First-principles data

compound & space group & theory & cell volume per atom [A^3/atom] \\
\hline
BiMoO3 & P21/c & r2SCAN+rVV10 & 14 \\
V2CuSn & C2/m & r²SCAN & 15 \\
VN2O7 & #14 & r2SCAN+U+rVV10 & 13 \\
MnCrOF2 & #1 & r2SCAN+U & 13 \\